Computed values

formula & case & functional & remark & result \\
\hline
amorphous InGaZnO4 with a low mass density of 5.53 g cm⁻³ & Ga atom (bonded to 5 O; 2.61 Å from the defect) at interstitial H (charge +1; as a hydroxyl; nearest metals Zn at 2.4 Å, Ga at 2.6 Å, Ga at 2.6 Å, In at 3.1 Å and Zn at 3.2 Å) & r2SCAN & not checked against measurements; a learned potential made the glass; without the cell's charged background, about 0.2 eV higher per unit of positive charge; with the core hole its sign may differ & initial-state Ga 1s binding energy relative to the average for gallium in the defect-free film 0.15 eV; Ga 1s binding energy shift in the initial-state approximation, relative to the same atom without the defect 0.34 eV \\
gaseous C2H5 & name: ethyl radical & PBE0-D3(BJ)//ωB97X-D3(BJ) & this method's mean absolute error is over its lab check's limit; more diffuse functions might bind the anion more; the ion is at best metastable & adiabatic electron affinity -0.39 eV \\
the gas-phase silylation ScCl3 + SiH2Cl2 → Sc(SiHCl2)Cl2 + HCl & - & collision-limit rate theory on ωB97M-V//ωB97X-D3(BJ) & not checked against measurements; no saddle was found, and the real rate may be far lower; a second search found a slower path, over a saddle & log₁₀ of an upper limit to the reaction efficiency per collision at 100 °C in the high-pressure limit -21.4; log₁₀ of an upper limit to the reaction efficiency per collision at 200 °C in the high-pressure limit -17.0; log₁₀ of an upper limit to the reaction efficiency per collision at 300 °C in the high-pressure limit -14.1; log₁₀ of an upper limit to the reaction efficiency per collision at 400 °C in the high-pressure limit -12.0 \\
unsupported (011) nanosheet comprising 8 cationic layers of orthorhombic Pca21-Hf0.5Zr0.5O2 & [001] polar axis, Hf and Zr on alternating atomic planes, HCl adsorbed on both surfaces at 3 per 37 Å² each & one-shot HSE06 on r²SCAN+rVV10 orbitals and geometries & not checked against measurements; it may have no barrier to the lower form; some molecules are loosely bound and turn easily; sensitive to the arrangement of H; only metastable; the k-mesh can miss a band edge & ionization potential of the positively poled surface 6.02 eV; ionization potential of the negatively polarized surface 8.22 eV; depth of the conduction band minimum below the vacuum level of the positive polar face 3.42 eV; electron affinity χ of the negatively poled surface 5.62 eV; computed band gap (counting any surface states) 2.6 eV \\
gas-phase DEA reaction TaO2I + e⁻ → TaOI + O⁻ & - & PBE0-D3(BJ)//ωB97X-D3(BJ) & not checked against measurements; a ground state's spin is unsure & thermodynamic threshold (T = 0 K) 5.45 eV \\
amorphous In-Ga-Zn-O (In:Ga:Zn = 1:2:1) & O atom (neighbours Ga at 1.85 Å (which has 4 O), Ga at 1.87 Å (4 O), In at 2.14 Å (5 O)), melt-quench model no. 1, without defects, 1 eV smearing, energy calibration from the experimental ZnO peak position & r²SCAN with a full core hole & not checked against measurements; a learned potential made the glass & cross-section at the top of the only O K-edge NEXAFS peak 1.45 Mb \\
CH3CO(a) → CH3C(a) + O(a) on the Ru(10-11) facet & - & harmonic transition-state theory on rev-vdW-DF2 & this method missed its lab check on barriers & log10 of the forward rate constant in s⁻¹ at 200 °C 7.7; log10 of the forward rate constant in s⁻¹ at 300 °C 8.6; log10 of the forward rate constant in s⁻¹ at 400 °C 9.3; log₁₀(k_−1/s⁻¹), reverse step, per site with θ = 1 for each reacting adsorbate, T = 300 °C -2.5 \\
non-crystalline Al2O3 with 7.2 surface OH groups per square nanometer & reaction C10H23OSi* + H* → C10H24OSi at a full inhibitor layer of (dimethylamino)dimethyl(octyl)silane (bound by SiMe2(nOct)(NMe2) + H* → SiC10H23* + C2H7N; 2.7 per nm²), 1.11 nm² periodic slab model & transition-state theory on rev-vdW-DF2//r²SCAN+rVV10 & r2SCAN+rVV10 missed its lab check on layers' densities and losses; one patch of a glass that a learned potential made; the slab has a lower form & EA (Arrhenius) for volatile product desorption at 250 °C 1.40 eV; base-10 logarithm of the product desorption rate constant in s⁻¹ at 250 °C 7.3 \\
gaseous Zn(NiPr2)⁻ & singlet, anion of: (diisopropylamido)zinc & ωB97X-D3(BJ) & - & vibrational zero-point energy 5.230 eV \\
gaseous RhCl2(OH)⁺ & doublet, cation of: dichloro(hydroxo)rhodium & B2GP-PLYP-D3(BJ)//ωB97X-D3(BJ) & - & electronic energy difference E(quartet) − E(doublet) 0.17 eV \\
reaction Ta(N(CH3)2)5* → Ta(CH3NCH2)(N(CH3)2)4* + H* on Si-terminated TaSi2(10-12) & - & r²SCAN+rVV10//rev-vdW-DF2 & the same calculation in rev-vdW-DF2 missed its lab check; the barrier may be too low, as DFT didn't follow the whole path & intrinsic activation energy of the surface step, from the adsorbed reactant 0.34 eV; transition-state energy referenced to the vapour-phase reactant -0.68 eV \\
NH3-mediated Si–O bond scission in the SiO2 model cluster Si(OH)3-OSiH3 in water & 3 added explicit waters, c(etchant) = 1 mol/L, along the associative path & LC-ωPBE-D3(BJ)/SMD//B3LYP-D4 & this method missed its lab check; the change with temperature is unreliable & log10 of the Eyring rate constant per bond (s⁻¹) at 80 °C and 1 M etchant -6.0 \\
gaseous BMe2(NHMe) & name: dimethyl(methylamino)borane & PBE0-D3(BJ)//ωB97X-D3(BJ) & not checked against measurements & IP_ad 8.79 eV \\
CH2/RuAl(110), clean surface & molecular adsorption, coverage 1.00 nm⁻² & vdW-DF2 & - & shortest C-Ru bond length between adsorbate and surface 2.12 Å \\
amorphous In-Ga-Zn-O (In:Ga:Zn = 1:1:2) & Ga atom (bonded to 4 O at 1.81 to 1.90 Å), defect-free, melt-quenched sample 3 & r2SCAN & such values missed their lab check; a learned potential made the glass & gallium-71 quadrupolar coupling C_Q 30.5 MHz; quadrupolar asymmetry 0.54 \\
CsCl-type IrAl(110) capped with a thin melt-quenched TiN layer & overlayer of 43 atoms/nm², configurational average (n = 2), 101 Å² surface supercell & PBEsol + Boltzmann transport & the same calculation in r2SCAN missed its lab check on pure metals; a learned potential made the layer; so thin a layer can crystallize, which makes the result depend on the cell; a wider cell would probably scatter more & diffuse scattering fraction 1 - p (0 for specular scattering) 0.442; excess resistivity × film thickness per surface, thick-film limit, mean over current directions 18.06 μΩ cm nm; surface-scattering contribution to the resistivity–thickness product per surface, thick-film limit, current along [001] 9.23 μΩ cm nm; surface-scattering contribution to the resistivity–thickness product per surface, thick-film limit, current along [1-10] 26.64 μΩ cm nm \\